Formula & Space group & System & Method & Remark & Result \\
\hline
SiO2 & P41212 & α-cristobalite structure, in tension along [001], other stresses relaxed & RPBE & past the first instability in r2SCAN & true stress σ at a tensile strain of 32.5% 34.9 GPa; true stress σ at a tensile strain of 35% 38.7 GPa; true stress σ at a tensile strain of 37.5% 42.4 GPa; true stress σ at a tensile strain of 40% 46.0 GPa; true stress σ at a tensile strain of 42.5% 49.3 GPa; true stress σ at a tensile strain of 43.8% 50.7 GPa \\
molybdenum & Im$\bar{3}$m, No. 229 & ordered substitutional alloy with Ga occupying 1/16 of the Mo sites, neutral Mo$_{15}$Ga supercell, space group Pm-3m, uniaxial tension along [100], transverse stresses relaxed & RPBE & - & true stress σ at a tensile strain of 1% 2.98 GPa; true stress σ at a tensile strain of 2.5% 7.13 GPa; true stress σ at a tensile strain of 5% 13.2 GPa; true stress σ at a tensile strain of 7.5% 18.0 GPa; true stress σ at a tensile strain of 10% 21.2 GPa; true stress σ at a tensile strain of 12.5% 22.3 GPa \\
niobium trialuminide & I4/mmm, No. 139 & D022 structure, uniaxial tension along [100] at a constant hydrostatic pressure of 8 GPa, all other stress components relaxed, stress and strain measured from the hydrostatic state & r2SCAN & - & true stress σ at a tensile strain of 1% 2.50 GPa; true stress σ at a tensile strain of 2.5% 6.21 GPa; true stress σ at a tensile strain of 5% 12.1 GPa; true stress σ at a tensile strain of 7.5% 17.6 GPa; true stress σ at a tensile strain of 10% 22.4 GPa; true stress σ at a tensile strain of 12.5% 26.3 GPa \\
cadmium monosulfide & F$\bar{4}$3m, No. 216 & stretched along [110], otherwise unconstrained & RPBE & - & true stress σ at a tensile strain of 15% 5.42 GPa; true stress σ at a tensile strain of 17.5% 5.86 GPa; true stress σ at a tensile strain of 20% 6.18 GPa; true stress σ at a tensile strain of 22.5% 6.38 GPa; true stress σ at a tensile strain of 25% 6.49 GPa; true stress σ at a tensile strain of 26.4% 6.47 GPa \\
nickel monogermanide & Pnma, No. 62 & MnP-type, b < a < c, uniaxial tension along [100], all other stress components relaxed & RPBE & - & true stress σ at a tensile strain of 15% 7.95 GPa; true stress σ at a tensile strain of 17.5% 9.18 GPa; true stress σ at a tensile strain of 20% 10.0 GPa; true stress σ at a tensile strain of 22.5% 10.7 GPa; true stress σ at a tensile strain of 25% 10.8 GPa; true stress σ at a tensile strain of 26.2% 10.6 GPa \\
cobalt metal & Fm$\bar{3}$m, No. 225 & stretched along [100], otherwise unconstrained & r2SCAN & - & true stress σ at a tensile strain of 1% 1.63 GPa; true stress σ at a tensile strain of 2.5% 4.30 GPa; true stress σ at a tensile strain of 5% 8.94 GPa; true stress σ at a tensile strain of 7.5% 13.4 GPa; true stress σ at a tensile strain of 10% 18.0 GPa; true stress σ at a tensile strain of 12.5% 21.9 GPa \\
TiAl & P4/mmm & L10 structure, in uniaxial strain normal to (100), lateral lattice held & r2SCAN & run without spin, though a magnetic state lies lower at the highest stress & true stress σ at a tensile strain of 1.2% 2.24 GPa; true stress σ at a tensile strain of 3% 5.45 GPa; true stress σ at a tensile strain of 6% 10.3 GPa; true stress σ at a tensile strain of 9% 14.5 GPa; true stress σ at a tensile strain of 12% 17.9 GPa; true stress σ at a tensile strain of 15% 20.7 GPa \\
gallium(III) antimonide & F$\bar{4}$3m, No. 216 & stretched along [210], otherwise unconstrained & RPBE & - & true stress σ at a tensile strain of 1% 0.62 GPa; true stress σ at a tensile strain of 2.5% 1.52 GPa; true stress σ at a tensile strain of 5% 2.94 GPa; true stress σ at a tensile strain of 7.5% 4.17 GPa; true stress σ at a tensile strain of 10% 5.27 GPa; true stress σ at a tensile strain of 12.5% 6.17 GPa \\
cobalt monoaluminide & Pm$\bar{3}$m, No. 221 & relaxed [111] tensile loading at a fixed hydrostatic pressure of −2 GPa, stress and strain measured from equilibrium at that pressure & PBEsol & - & true stress σ at a tensile strain of 30% 27.7 GPa \\
W & Im-3m & ordered alloy with Zn on 1 of 16 W sites, neutral W15Zn cell of symmetry Pm-3m, in tension along [100], other stresses relaxed & r2SCAN & - & true stress σ at a tensile strain of 15% 25.6 GPa; true stress σ at a tensile strain of 16.2% 25.4 GPa; true stress σ at a tensile strain of 17.5% 24.3 GPa \\
rhodium monosilicide & P2$_1$3, No. 198 & B20 structure, uniaxial tension along [110] & RPBE & - & true stress σ at a tensile strain of 8.4% 13.3 GPa \\
elemental ruthenium & P6$_3$/mmc, No. 194 & ordered substitutional alloy with Pd occupying 1/16 of the Ru sites, charge-neutral Ru$_{15}$Pd cell with P$\bar{6}$m2 symmetry, under [0001] uniaxial tensile stress, remaining stresses zero & RPBE & - & true stress σ at a tensile strain of 1% 4.85 GPa; true stress σ at a tensile strain of 2.5% 11.6 GPa; true stress σ at a tensile strain of 5% 21.3 GPa; true stress σ at a tensile strain of 7.5% 28.7 GPa; true stress σ at a tensile strain of 8.8% 31.0 GPa; true stress σ at a tensile strain of 10% 31.5 GPa \\
ZnTe & F-43m & in tension along [100], other stresses relaxed & RPBE & past the first instability in r2SCAN & true stress σ at a tensile strain of 45% 12.6 GPa \\
Cu & Fm-3m & ordered alloy with Nb on 1 of 16 Cu sites, neutral Cu15Nb cell of symmetry Im-3m, in tension along [110], other stresses relaxed & RPBE & - & true stress σ at a tensile strain of 1% 1.00 GPa; true stress σ at a tensile strain of 2.5% 2.17 GPa; true stress σ at a tensile strain of 5% 3.29 GPa; true stress σ at a tensile strain of 6.2% 3.58 GPa; true stress σ at a tensile strain of 6.8% 3.67 GPa; true stress σ at a tensile strain of 7.5% 3.59 GPa \\
strontium difluoride & Fm$\bar{3}$m, No. 225 & CaF2-type, under uniaxial tensile stress along [111] & PBEsol & - & true stress σ at a tensile strain of 1% 0.81 GPa; true stress σ at a tensile strain of 2.5% 1.96 GPa; true stress σ at a tensile strain of 5% 3.64 GPa; true stress σ at a tensile strain of 7.5% 4.93 GPa; true stress σ at a tensile strain of 10% 5.82 GPa; true stress σ at a tensile strain of 12.5% 6.28 GPa \\
Ag3Sn & Pmmn & D0a structure, axes b < c < a, in tension along [001], other stresses relaxed & PBEsol & - & true stress σ at a tensile strain of 11.9% 5.21 GPa; true stress σ at a tensile strain of 12.5% 5.30 GPa; true stress σ at a tensile strain of 13.8% 5.31 GPa; true stress σ at a tensile strain of 15% 5.37 GPa \\